DFT results

S2Sc3 (space group No. 166) by SevenNet-l3i5 (machine-learned potential) → lowest optical-branch frequency at the BZ center (negative for an imaginary mode) 115.8 cm^-1